DFT results

## (10-10) Br3NiRb surface (P6_3/mmc, No. 194), 18.8 Å film
optPBE-vdW results
remark: not the ground state
largest atomic spin magnetic moment: 1.377 μ_B

## CrISe (P2_1/m, No. 11)
rVV10 results
largest atomic spin magnetic moment: 2.970 μ_B

## (0 0 1) Cl4Cs2O2Pu surface (C2/m, No. 12), 17.7 Å film
HSEsol results
largest atomic spin magnetic moment: 1.678 μ_B

## (11-20) BaMnO6Pt surface (P312, No. 149), 7.7 Å film
HSE06 results
largest atomic spin magnetic moment: 2.733 μ_B